DFT results

Task: estimate the DFT-r2SCAN result for sulfur-site arsenic (AsS) in ordered ZnSe0.25S0.75 (space group P-43m) (alloy with ordered site occupancies).
Answer: Bader charge of the As atom (defect charge +1) -0.43 e and Bader charge of the As atom (defect charge -1) -0.85 e